DFT results

[DFT (PBEsol)] orthorhombic Ge6 S5 Sn1 Te2 [Imm2]: E_f = -0.19 eV/atom
[HSE12s] tetragonal Ba2 Ir2 Si1 Sn1 [P4mm], neutral Ir vacancy defect (v(Ir)), periodic cell with 24 atoms: DOS near E_F (about ±0.4 eV) = 0.503 states/eV per atom
[HSE06+D3] rhombohedral Ge1 In1 Te3 [R-3]: m_e* = 0.11 m0
[HSE06 hybrid DFT] tetragonal Cu1 In2 Li1 Se4 [I-42m], Cd on the In site (Cd(In)), substitution level 1/8 (remark: doubtful: it includes the strain energy of another functional's geometry): energy of substitution = 1.27 eV